DFT results

A C-for-N substitution (next to 2 Ti and 4 Zr) in monoclinic hafnium zirconium titanium nitride (HfZr4TiN6) (Pm) (1 out of 12) was studied in MACE-MPA-0 (machine-learned potential), where its substitutional energy equals 1.31 eV.

Within r2SCAN+rVV10, the (110) surface of tetragonal Rh-Co compound RhCo (I4_1/amd) (7.7 Å thick layer) is found to have a specific surface energy of 2.69 J/m2.

A neutral Te-on-S antisite (site 2 of 4) in Cd3Zn3S4Te2 (P3m1) (36-atom cell) was studied in HSE06, where its mean radial displacement of the defect's first coordination shell (positive outward) equals 0.220 Å and its max. displacement of host atoms equals 0.236 Å.

The neutral Cr vacancy (next to 8 Cr) in cubic V-Cr compound V3Cr5 (Im-3m) (32-atom supercell) was studied in HLE17, where its DOS near E_F (about ±0.4 eV) equals 1.006 states/eV per atom.